First-principles data

| formula | system | functional | remark | result |
|---|---|---|---|---|
| Al2O3 on In3GaZn2O8 (both amorphous) | Al atom (bonded to 1 F at 1.73 Å and 3 O at 1.77 to 1.80 Å; bonded to the added F; 1.3 Å into the amorphous Al2O3 from the interface) at an O vacancy with added H and F (charge +2; 1.5 Å into the amorphous Al2O3 from the interface) in a stack | PBEsol ΔSCF on HSE06 geometries | atoms' shifts narrowly missed their lab check; one small model of the interface; includes a wider rearrangement of the stack; the frozen core made Al's shifts 12% off in test molecules | Al 2p chemical shift from the average binding energy in the bulk-like region of the amorphous Al2O3 in the absence of the defect 1.10 eV; initial-state contribution to the Al 2p core-level shift relative to the mean line position inside defect-free amorphous Al2O3 1.02 eV; screening contribution to the Al 2p binding-energy shift with respect to the average inside the a-Al2O3 without the defect 0.08 eV |
| amorphous HfO2 on amorphous Al2O3 | Al atom (bonded to 4 O at 1.72 to 1.93 Å; 2.7 Å from the defect's centre; 5.1 Å into the amorphous Al2O3 from the other interface) at an O vacancy (charge +2; 4.2 Å into the amorphous Al2O3 from the interface) in a stack | PBEsol ΔSCF on HSE06 geometries | atoms' shifts narrowly missed their lab check; one small model of the interface; includes a wider rearrangement of the stack; the frozen core made Al's shifts 12% off in test molecules | ΔE_B(Al 2p) relative to the same atom in the defect-free system 0.92 eV; Al 2p initial-state shift referenced to the same atom without the defect 0.98 eV; core-hole screening contribution to the Al 2p shift with respect to the same atom in the absence of the defect -0.06 eV |